AgC4Cs4Rh [P-3m1] / DFT (PBEsol) / mass per unit volume: 4.568 g/cm3 / average nearest-neighbour interatomic distance: 2.226 Å / lattice parameter a: 5.620 Å
AsMo [P63/mmc] / DFT (PBEsol) / mass per unit volume: 8.949 g/cm3 / average nearest-neighbour interatomic distance: 2.535 Å / lattice parameter a: 3.313 Å / c-axis lattice parameter: 13.34 Å / mean bond length between the As site and its 6 nearest neighbours: 2.538 Å
Be3Ga [P-6m2] / DFT (PBEsol) / mass per unit volume: 3.656 g/cm3 / average nearest-neighbour interatomic distance: 2.296 Å / lattice parameter a: 2.451 Å / c-axis lattice parameter: 8.448 Å / mean bond length between the Ga site and its 12 nearest neighbours: 2.654 Å
As2BIn3P2 [Pmm2] / DFT (r2SCAN) / mass per unit volume: 5.145 g/cm3 / average nearest-neighbour interatomic distance: 2.323 Å / lattice parameter a: 3.948 Å / unit-cell parameter b: 8.063 Å / c-axis lattice parameter: 5.749 Å / mean bond length between the B site and its 4 nearest neighbours: 2.167 Å